| Formula | Case | Theory | Remark | Result |
|---|---|---|---|---|
| NiO(iPr-dad) adsorbed on Ni(111) | iPr-dad: 1,4-diisopropyl-1,4-diazabutadiene | r2SCAN+rVV10//rev-vdW-DF2 | the same calculation in rev-vdW-DF2 missed its lab check; its magnetic state may differ from rev-vdW-DF2's | formation energy (against Ni(s), CH4(g), NH3(g), H2O(g) and H2(g)) 6.64 eV |
| substitutional F at the O site in low-density amorphous InGaZnO<sub>4</sub> (ρ = 5.24 g/cm³) | at an O site with original Zn–O bonds of 1.99 and 2.00 Å and In–O bonds of 2.05 and 2.16 Å, E<sub>F</sub> at the CBM, referenced to ½F<sub>2</sub> and ½O<sub>2</sub> | HSE06 | a learned potential made the glass; not checked against measurements; one site in one model; includes a lasting rearrangement of the glass | formation energy (charge +1) -1.14 eV |
| adsorbed HCOO on Ru(0001) with preadsorbed CH<sub>2</sub>CHCH<sub>2</sub> at 2.9 per nm² | cell cross-section 1.02 nm^2 | RPBE//rev-vdW-DF2 | the same calculation in rev-vdW-DF2 missed its lab check on clean surfaces | formation energy (against H2O(g), CH4(g) and H2(g)) 1.56 eV; change in adsorption energy from the clean surface (positive if weaker) -0.01 eV |
| Zn on Al's site near the interface of amorphous Al2O3 on amorphous In3GaZn2O8 | 0.3 Å into the amorphous In3GaZn2O8 from interface 1, at a site bonded to 5 O, Fermi level at the VBM of amorphous In3GaZn2O8, against hcp Zn and fcc Al | HSE06 | one site in one model; not converged with the cell's size; a hybrid's energy for a metal is a doubtful reference; not checked against measurements | formation energy (charge +1) 4.61 eV |
| near-interface Si_Ga in an a-SiO<sub>2</sub>/a-InGaZnO<sub>4</sub> stack | 3.7 Å into the amorphous InGaZnO4 from interface 2, at a site bonded to 5 O, Fermi level at the VBM of amorphous InGaZnO4, against Si and α-Ga | HSE06 | one site in one model; a hybrid's energy for a metal is a doubtful reference; not checked against measurements | formation energy (charge +1) -5.61 eV |
| Mo adatom on O-precovered Mo(321) (16.2 O/nm²) | cell cross-section 1.11 nm^2 | rev-vdW-DF2 | this method missed its lab check on clean surfaces | formation energy (against Mo(s)) 1.22 eV; change in adsorption energy from the clean surface (positive if weaker) 0.69 eV |
| interstitial H near the interface of amorphous Al2O3 on monolayer WSe2 | 4.8 Å into the amorphous Al2O3 from interface 1, bonded to 1 O at charge +1, bonded to 2 Al at charge -1, Fermi level at the VBM of monolayer WSe2, against H2 molecules | HSE06+D3(BJ) | one site in one model; not checked against measurements | formation energy (charge +1) -0.80 eV |
| interstitial C near the interface of SiO2 on 4H-SiC(11-20) | 0.7 Å into the 4H-SiC from interface 2, bonded to 1 C + 3 Si at charge +2, bonded to 1 C + 3 Si at charge -2, Fermi level at the VBM of 4H-SiC, against graphite | HISS | one site in one model; includes a wider rearrangement of the stack; the defect moves or rebonds away from this site; not checked against measurements | formation energy (charge 0) 1.56 eV |
| WCl adsorbed on Si-terminated tetragonal WSi2(112) precovered with 14.5 O per nm² | 1.24 nm² cell | optB88-vdW//rev-vdW-DF2 | the same calculation in rev-vdW-DF2 missed its lab check on clean surfaces; the surface itself rearranges; the layer rearranges into a higher form than its reference, and a lower one may exist; the layer has a lower arrangement that the search missed; may include a further rebuilding of the surface | formation energy (against W(s), HCl(g) and H2(g)) 0.37 eV; change in adsorption energy from the clean surface (positive if weaker) 1.48 eV |
| CHCCCHCHO adsorbate on Ir(100) | - | rev-vdW-DF2 | this method missed its lab check | formation energy (against CH4(g), H2O(g) and H2(g)) 5.07 eV |
| a Ga vacancy near the interface of pseudomorphic Al0.5Ga0.5N on GaN(0001) | 1.6 Å into the GaN from interface 2, the N face, (000-1), of GaN against Al0.5Ga0.5N, at a site bonded to 4 N, Fermi level at the VBM of GaN, against α-Ga | r2SCAN | one site in one model; the defect moves or rebonds away from this site; not converged with the cell's size; not checked against measurements | formation energy (charge +3) 7.18 eV |
| substitutional Zr on the Si site near the interface of orthorhombic Hf<sub>0.5</sub>Zr<sub>0.5</sub>O<sub>2</sub>(100) on amorphous SiO<sub>2</sub> | 1.1 Å into the amorphous SiO2 from interface 1, at a site bonded to 4 O, Fermi level at the VBM of orthorhombic Hf0.5Zr0.5O2, against hcp Zr and Si | r2SCAN | one site in one model; not checked against measurements | formation energy (charge +2) -2.28 eV; formation energy (charge +1) -1.41 eV; formation energy (charge 0) -1.28 eV; formation energy (charge -1) 3.43 eV |
| Al vacancy near the interface of SiO<sub>2</sub> deposited on the polar faces of Al<sub>0.25</sub>Ga<sub>0.75</sub>N | 5.9 Å into the Al0.25Ga0.75N from interface 1, the metal face, (0001), of Al0.25Ga0.75N against SiO2, at a site bonded to 4 N, Fermi level at the VBM of Al0.25Ga0.75N, against fcc Al | HSE06 | one site in one model; the defect moves or rebonds away from this site; includes a wider rearrangement of the stack; not converged with the cell's size; an unsure charge correction; a hybrid's energy for a metal is a doubtful reference; not checked against measurements | formation energy (charge +4) 6.20 eV |
| In vacancy near the interface of Al<sub>2</sub>O<sub>3</sub> on cation-terminated In<sub>0.5</sub>Ga<sub>0.5</sub>As(001) | 9.3 Å into the In0.5Ga0.5As from interface 2, the lower cation-terminated (001) face of In0.5Ga0.5As against Al2O3, at a site bonded to 4 As, Fermi level at the VBM of In0.5Ga0.5As, against tetragonal In | r2SCAN | one site in one model; the defect moves or rebonds away from this site; not checked against measurements | formation energy (charge +3) 3.64 eV; formation energy (charge +2) 3.60 eV; formation energy (charge +1) 3.21 eV |
| NiCl adsorbed on the CH<sub>3</sub>-precovered (5.2 nm⁻²), Ni/Si-terminated NiSi(111) surface | cell cross-section 1.16 nm^2 | rev-vdW-DF2 | this method missed its lab check on clean surfaces | formation energy (against Ni(s), HCl(g) and H2(g)) -1.15 eV; change in adsorption energy from the clean surface (positive if weaker) 0.76 eV |
| cyclo[CH(SiCl)CHCHCHCH](ads) on HfSi(210) (Si-terminated, axis convention b < c < a) | - | r2SCAN+rVV10//rev-vdW-DF2 | the same calculation in rev-vdW-DF2 missed its lab check | formation energy (against HCl(g), SiH4(g), CH4(g) and H2(g)) 4.06 eV |
| Si vacancy near the interface of SiO2 on Si(001) under 1.5% biaxial tension | at a depth of 2.1 Å in the Si from interface 1, site bound to 4 Si, Fermi energy at the Si valence band edge, Si as reference state | HSE06 | one site in one model; the defect moves or rebonds away from this site; includes a wider rearrangement of the stack; its rebonding leaves an atom further out short of a bond; not checked against measurements | formation energy (charge -1) 2.74 eV |
| HCOO adsorbed on F-precovered Rh(111) with 9.9 F atoms per nm² | cell cross-section 1.01 nm^2 | r2SCAN+rVV10//rev-vdW-DF2 | the same calculation in rev-vdW-DF2 missed its lab check on clean surfaces; the slab's lower magnetic state isn't used | formation energy (against H2O(g), CH4(g) and H2(g)) 1.44 eV; change in adsorption energy from the clean surface (positive if weaker) 0.27 eV |
| N on O's site near the interface of amorphous HfO2 on amorphous InGa3Zn2O8 | 0.6 Å into the amorphous InGa3Zn2O8 from interface 1, at a site bonded to 1 Ga + 1 Hf + 1 Zn, Fermi level at the VBM of amorphous InGa3Zn2O8, against N2 molecules and O2 molecules | HSE06 | one site in one model; includes a wider rearrangement of the stack; not converged with the cell's size; an unsure charge correction; not checked against measurements | formation energy (charge +5) -8.33 eV |
| CH<sub>3</sub>O adsorbed on RuAl(110) exposing both Al and Ru atoms | - | r2SCAN+rVV10//rev-vdW-DF2 | the same calculation in rev-vdW-DF2 missed its lab check; the slab's lower magnetic state isn't used | formation energy (against CH4(g), H2O(g) and H2(g)) 0.21 eV |
| near-interface interstitial H atom in the pseudomorphic In<sub>0.5</sub>Ga<sub>0.5</sub>P-on-GaAs(001) stack | 5.3 Å into the In0.5Ga0.5P from interface 1, bonded to 1 P at charge +1, bonded to 1 Ga at charge -1, Fermi level at the VBM of GaAs, against H2 molecules | HISS | one site in one model; its depth differs with its charge; not checked against measurements | formation energy (charge +1) 0.48 eV; formation energy (charge -1) 2.65 eV |
| lithium interstitial near the heterointerface of an amorphous HfO<sub>2</sub> film on amorphous In<sub>3</sub>GaZn<sub>2</sub>O<sub>8</sub> | 0.3 Å into the amorphous In3GaZn2O8 from interface 2, bonded to 4 O + 1 Zn at charge +1, Fermi level at the VBM of amorphous In3GaZn2O8, against bcc Li | r2SCAN | one site in one model; not checked against measurements | formation energy (charge +1) -3.53 eV |
| Hf(HCl)Cp(NH)Cl2 adsorbed on Hf/N-terminated HfN(100) | - | r2SCAN+rVV10//rev-vdW-DF2 | the same calculation in rev-vdW-DF2 missed its lab check; an adsorbate's ring lies on the surface, and has nearly left its metal; some starts fell apart, so it may be short-lived | formation energy (against Hf(s), CH4(g), HCl(g), NH3(g) and H2(g)) -2.93 eV |
| oxygen interstitial near the heterointerface of an amorphous ZrO<sub>2</sub> film on amorphous Al<sub>2</sub>O<sub>3</sub> | 0.2 Å into the amorphous Al2O3 from interface 2, bonded to 1 Al + 1 O + 2 Zr at charge 0, bonded to 2 Al + 1 Zr at charge -2, Fermi level at the VBM of amorphous ZrO2, against O2 molecules | HSE06 | one site in one model; not checked against measurements | formation energy (charge 0) 0.74 eV; formation energy (charge -1) 3.16 eV |